Simulation summary

Si (space group Fd-3m), knocked-on silicon atom, bonded to 4 Si, 144-atom cell at 0 K, kicked along [0.69 1 -0.38], 54° from pointing at a bonded neighbour, on a line that passes 1.2 Å from the Si atom 4.3 Å ahead, one trajectory after a recoil of 11.9 eV by r²SCAN molecular dynamics => potential energy relative to the perfect crystal at 3.75 fs 0.64 eV, potential energy relative to the perfect crystal at 5.03 fs 1.05 eV, potential energy relative to the perfect crystal at 7.67 fs 1.98 eV, potential energy relative to the perfect crystal at 11.87 fs 3.18 eV, potential energy relative to the perfect crystal at 16.39 fs 3.81 eV, potential energy relative to the perfect crystal at 24.54 fs 5.20 eV
Al₂O₃, knocked-on oxygen atom, corundum structure, bonded to 4 Al, 190-atom cell at 0 K, kicked about 3° off the line of one of its bonds, towards that neighbour, 3° from pointing at a bonded neighbour, 120° from the c axis, on a line that passes 0.1 Å from the Al atom 1.9 Å ahead, one trajectory after a recoil of 42.8 eV by r²SCAN molecular dynamics => potential energy relative to the perfect crystal at 27.92 fs 25.68 eV, potential energy relative to the perfect crystal at 42.41 fs 29.62 eV, potential energy relative to the perfect crystal at 63.46 fs 30.07 eV, potential energy relative to the perfect crystal at 92.73 fs 24.31 eV, potential energy relative to the perfect crystal at 139.77 fs 20.09 eV, potential energy relative to the perfect crystal at 209.9 fs 16.57 eV
MgO (space group Fm-3m), knocked-on magnesium atom, bonded to 6 O, 184-atom cell at 0 K, kicked about 3° off [211], 37° from pointing at a bonded neighbour, on a line that passes 1.1 Å from the O atom 3.5 Å ahead, one trajectory after a recoil of 56.3 eV by PBEsol on r²SCAN geometries (remark: not checked against measurements) => highest potential energy of any trajectory frame, referenced to the ideal crystal 38.84 eV
C (space group Fd-3m), recoiling C atom, bonded to 4 C, 184-atom cell at 0 K, kicked about 3° off [-1-1-1], 69° from pointing at a bonded neighbour, on a line that passes 0.2 Å from the C atom 4.6 Å ahead, one trajectory after a recoil of 32.6 eV by PBEsol on r²SCAN geometries (remark: not checked against measurements) => highest potential energy of any trajectory frame, referenced to the ideal crystal 26.42 eV
AlN (space group P63mc), recoiling N atom, wurtzite structure, bonded to 4 Al, 192-atom cell at 0 K, kicked along [0.19 0.81 -1 0.17], 14° from pointing at a bonded neighbour, on a line that passes 0.4 Å from the Al atom 1.8 Å ahead, one trajectory after a recoil of 61.6 eV by r²SCAN molecular dynamics => potential energy relative to the perfect crystal at 2.32 fs 10.85 eV, potential energy relative to the perfect crystal at 3.52 fs 30.25 eV, potential energy relative to the perfect crystal at 5.47 fs 25.88 eV, potential energy relative to the perfect crystal at 8.27 fs 9.23 eV, potential energy relative to the perfect crystal at 11.83 fs 14.70 eV, potential energy relative to the perfect crystal at 17.12 fs 21.61 eV
Si3N4, recoiling N atom, β-Si3N4 structure, off the threefold axes, bonded to 3 Si, 182-atom cell at 0 K, kicked about 3° off [11-20], 60° from pointing at a bonded neighbour, on a line that passes 1.4 Å from the N atom 2.5 Å ahead, one trajectory after a recoil of 24.8 eV by r²SCAN molecular dynamics => potential energy relative to the perfect crystal at 26.78 fs 17.02 eV, potential energy relative to the perfect crystal at 39.28 fs 19.97 eV, potential energy relative to the perfect crystal at 58.03 fs 16.72 eV, potential energy relative to the perfect crystal at 86.48 fs 17.02 eV, potential energy relative to the perfect crystal at 129.68 fs 17.37 eV, potential energy relative to the perfect crystal at 197.01 fs 15.95 eV
GaAs (space group F-43m), recoiling As atom, bonded to 4 Ga, 144-atom cell at 0 K, kicked along [0.75 0.4 1], 54° from pointing at a bonded neighbour, on a line that passes 1.3 Å from the As atom 3.8 Å ahead, one trajectory after a recoil of 14.3 eV by PBEsol on r²SCAN geometries (remark: not checked against measurements) => highest potential energy of any trajectory frame, referenced to the ideal crystal 10.62 eV
SiO₂, knocked-on silicon atom, α-quartz structure, bonded to 4 O, 180-atom cell at 0 K, kicked along [-0.76 1 -0.24 0.7], 9° from pointing at a bonded neighbour, on a line that passes 0.2 Å from the O atom 1.6 Å ahead, one trajectory after a recoil of 29.7 eV by r²SCAN molecular dynamics => potential energy relative to the perfect crystal at 3.94 fs 11.70 eV, potential energy relative to the perfect crystal at 5.61 fs 13.23 eV, potential energy relative to the perfect crystal at 7.4 fs 10.30 eV, potential energy relative to the perfect crystal at 11.41 fs 11.14 eV, potential energy relative to the perfect crystal at 16.92 fs 13.15 eV, potential energy relative to the perfect crystal at 24.98 fs 15.68 eV